Computed values

bare Ir(111), surface Ir atom (bonded to 9 Ir, and to Ti of the adsorbate; 0.1 Å above the adsorbate-free surface's top heavy atom) beside the adsorbed product of the step TiCl4 → TiCl3* + Cl*, coverage 0.98 per nm² by r²SCAN on r²SCAN+rVV10 geometries (remark: the product may have lower forms) -> net Bader charge of the iridium atom in the ground state -0.38 e, Bader charge on Ir in the core-hole state, including the charge of the hole -0.50 e
Ir atom inserted into amorphous Na$_2$Si$_2$O$_5$, charge 0, mean over cells by r2SCAN (remark: a learned potential made the glass) -> Bader charge of Ir at the start of migration -0.17 e, total magnetic moment in the initial state of migration 1 Bohr magnetons, distance from Ir to its nearest atom at the start of migration 1.96 angstrom, lattice strain energy of the amorphous network before the migration jump 5.21 eV
molybdenum phosphide (MoP) (P-6m2, hexagonal), substitutional iridium impurity at the molybdenum site by r2SCAN -> net Bader charge of iridium -0.27 e, Ir site moment, m(Ir) 0 Bohr magnetons, V$_{rel}$ -0.1 Å³, minimum Ir-P distance 2.48 angstrom, minimum Ir-Mo distance 3.13 angstrom
cobalt disilicide (CoSi$_2$) (Fm-3m, cubic), iridium interstitial migration by r2SCAN -> QTAIM charge of Ir in the ground-state configuration -2.65 e, magnetic moment of the iridium atom in the minimum-energy configuration 0 Bohr magnetons, relaxation volume in the lowest-energy state 10.8 Å³, shortest Ir–Si interatomic distance in the most stable configuration 2.42 angstrom
Ir atom inserted into amorphous AlN, charge -1, mean over cells' lowest sites by r2SCAN (remark: a learned potential made the glass) -> Q$_B$(Ir) -1.36 e, total magnetic moment 0.0 Bohr magnetons
amorphous BN (sp²-bonded) containing one interstitial Ir atom, charge +1, mean over cells by r2SCAN (remark: the glass is a bond-switching model; the guest binds to a flaw of the glass in some cells) -> Bader charge of Ir at the start of migration 0.41 e, total magnetic moment in the initial state of migration 0.0 Bohr magnetons, distance from Ir to its nearest atom at the start of migration 2.00 angstrom, lattice strain energy of the amorphous network before the migration jump 0.80 eV